Compound & Symmetry & Case & Functional & Calculated E_gap [eV] & experiment \\
\hline
Mn2RhN & P-6m2 & - & PBEsol+DMFT & 0.0 & - \\
C18H12N2Se2 & P-1, No. 2 & - & mBEEF & 0.0 & - \\
FrLiHgTe2 & I-4m2 & - & r2SCAN0 & 2.2 & - \\
Pb6SSe4Te & P3m1, No. 156 & (0001) plane strained biaxially by +2.4%, remaining dimensions unchanged & N12 & 0.7 & - \\
HfNb2WC3 & R3m, No. 160 & pressurized to 3 GPa & vdW-DF & 0.0 & - \\
Gd3S2F4 & I4/mmm, No. 139 & ε_[001] = -1.5%, uniaxial & HSEsol & 0.0 & - \\
Ba2PdHg3Ga4 & P-4m2, No. 115 & - & HSE12s & 0.0 & - \\
TaCu3Al2 & P63/mmc & - & AM05 & 0.0 & - \\
Kr & Fm-3m, No. 225 & pressurized to 6 GPa & mBEEF & 9.4 & Kr (solid, Fm-3m) at ambient pressure: band gap = 11.61 eV \\
NiPtTe10 & C2/m, No. 12 & (001) biaxial strain, ε = +2% & HSE06 & 0.0 & - \\
Co9AuSn2 & P-3m1, No. 164 & - & HSE06 & 0.0 & - \\
MnAgCuAl & F-43m, No. 216 & - & HSE06 & 0.0 & - \\